Compound	Symmetry	Theory	Theoretical band gap [eV]	experimental value
La<sub>3</sub>GaO<sub>6</sub>	No. 36	DD-r2SCANH with spin-orbit coupling	6.5	-
Ca2Pb3O8	R-3m	DD-RSH-CAM with spin-orbit coupling	3.4	-
La2(CN2)3	C2/m	HSE06	3.8	-
GeSi<sub>7</sub>	No. 215	HSE06	1.0	-
BaSb<sub>2</sub>O<sub>6</sub>	No. 162	HSE06	4.8	-
Zr<sub>6</sub>N	No. 162	r2SCAN	0.0	-
SiSe	No. 36	HSE06	1.0	-
Mg2TeSe	R3m	r2SCAN+rVV10	2.4	-
Hf2Sn	Pnma	r2SCAN	0.0	-
YNi<sub>4</sub>P<sub>3</sub>	No. 123	r2SCAN	0.0	-
La<sub>4</sub>SnSb<sub>2</sub>	No. 122	r2SCAN	0.0	-
ferroelectric LiNbO3	R3c	r2SCAN	4.0	band gap 4.0 eV (trigonal)
Ta<sub>4</sub>AlC<sub>3</sub> MAX phase	-	r2SCAN	0.0	band gap 0 eV (β, metallic, no gap)
Al<sub>2</sub>Hf<sub>5</sub>N<sub>3</sub>	No. 166	r2SCAN	0.0	-
AlSiCN	No. 156	HSE06	1.5	-
SrWN<sub>3</sub>	No. 1	HSE06	2.0	-